crystal & space group & system & functional & remark & min. optical phonon freq. at Γ (imag. as negative) [cm^-1] \\
\hline
Cu2TeS & Cmc21 & on the lattice of Ag2TeS & PBEsol & doubtful: a control may not isolate what it is meant to, or may not be quite as described & -48.09 \\
GaBiO4 & Cmmm & +4.5% shear strain between [100] and [001] & MACE-MPA-0 (machine-learned potential) & - & 111.5 \\